Computed values

Task: estimate the PBE+D3(BJ) result for W4S5Se3 (Cm) (Cm configuration, 25% heteroatomic pairs).
Answer: D_calc 8.552 g/cc, average nearest-neighbor distance ⟨dNN⟩ 2.439 angstrom, a-axis length 25.41 angstrom, lattice parameter b 3.200 angstrom, c-axis length 5.541 angstrom and cell angle beta (conventional cell) 102.6 °